compound, system, method, remark, result
Ir(100) surface reaction Ir(cod)* → Ir(cyclo[CCH2CH2CHCHCH2CH2CH])* + H*, "cod: 1,5-cyclooctadiene", optB88-vdW//rev-vdW-DF2, the same calculation in rev-vdW-DF2 missed its lab check, activation barrier from the adsorbed reactant 0.70 eV
the reaction Rh(CH2CHCH2)3* → Rh(CH2CHCH2)2* + CH2CHCH2* on Rh(111) precovered with 3.8 I per nm², 1.57 nm² cell, r2SCAN+rVV10//rev-vdW-DF2, "the same calculation in rev-vdW-DF2 missed its lab check on clean surfaces' barriers; only an estimate, as no saddle converged; the slab's lower magnetic state isn't used", activation barrier from the adsorbed reactant 0.20 eV; reverse activation barrier from the separately adsorbed products 2.30 eV
the reaction N2O* → NO* + N* on Mo(110) precovered with 1.7 PhEt per nm², "1.75 nm² cell, PhEt: ethylbenzene", RPBE//rev-vdW-DF2, it may split as it lands; the search may have missed a lower arrangement of the layer, activation barrier from the adsorbed reactant 0.40 eV